Within PBEsol, Ag2CdGeS2TeSe (space group P1) is found to have an E_form of -0.3 eV per atom.
HfZr2SSe5 (space group Cm) was studied in rev-vdW-DF2, where its mh* (harmonic average over directions) equals 0.500 mₑ and its maximum phonon frequency at Γ (simulation cell) equals 292.6 cm^-1.
Experimentally, BaO (Fm-3m) has a band gap of 3.9 eV. Within HSE06, hexagonal BaO (space group P6_3/mmc) (wurtzite input cell) is found to have a computed energy band gap of 3.5 eV.
Within r²SCAN, Au2AgSn (space group P4/mmm) is found to have a length of lattice vector a of 3.659 angstrom, a length of lattice vector c of 5.779 angstrom, a ρ of 13.32 g/cm^3 and an average nearest-neighbor distance of 2.848 angstrom.
SrSiF (space group R-3m) was studied in PBEsol (remark: without LO-TO splitting), where its maximum zone-center phonon frequency (no LO-TO splitting) equals 409 cm^-1.
monoclinic LiSn2I5 (space group C2) (+2% [100] uniaxial strain) was studied in r²SCAN, where its mean atomic volume equals 41 Å^3/atom.
orthorhombic TiAg2 (space group Cmcm) was studied in LDA (remark: not the ground state; doubtful: it includes the strain energy of another functional's geometry), where its E_form equals 0.0 eV per atom.
Within PBEsol, tetragonal K3NaO2 (space group P-4m2) is found to have a mean atomic volume of 20 Å^3/atom.
Within AM05, Co2NiAl3 (space group P4/mmm) is found to have a mean density of states in a window of roughly ±0.4 eV centred on EF of 0.547 states/eV per atom.
tetragonal Na2MgSiTe4 (space group I-42m) was studied in MACE-MPA-0 (machine-learned potential), where its mean atomic volume equals 30 Å^3/atom.
tetragonal Y3Au2In (space group P4/mmm) was studied in HSE06 (remark: without LO-TO splitting), where its maximum zone-center phonon frequency (no LO-TO splitting) equals 170 cm^-1.
Experiment gives Tl3AsSe3 (R3m) a = 9.87, c = 7.094 Å (single crystal) and a density of 7.83 g/cm³. Tl3AsSe3 (space group R3m) was studied in HSE06, where its length of lattice vector a equals 10.16 angstrom, its length of lattice vector c equals 7.259 angstrom, its ρ equals 7.107 g/cm^3, its average nearest-neighbor distance equals 2.724 angstrom, its shortest bond length from Tl to its first coordination sphere equals 3.164 angstrom and its longest Tl–X distance (X = first-shell neighbor) equals 4.089 angstrom.